{"compound": "CO adsorbed on Si/Ti-terminated Ti5Si3(0001)", "method": "r2SCAN+rVV10//rev-vdW-DF2", "remark": "the same calculation in rev-vdW-DF2 missed its lab check; run without spin, with rev-vdW-DF2's change with spin added; the program warned about an electronic state", "E_ads (negative if bound) [eV]": -2.76, "formation energy (gas-phase references: CH4, H2O, H2) [eV]": 0.31}
{"compound": "Si2H6/Ru(10-15) with 1.8 acac nm⁻² preadsorbed", "system": "1.69 nm² cell, acac: acetylacetonate", "method": "optB88-vdW//rev-vdW-DF2", "remark": "the same calculation in rev-vdW-DF2 missed its lab check on clean surfaces; an adsorbed state may be short-lived; only a state on top of the layer, and a chemisorbed one may have been missed; it may split as it lands", "E_ads (negative if bound) [eV]": -0.47}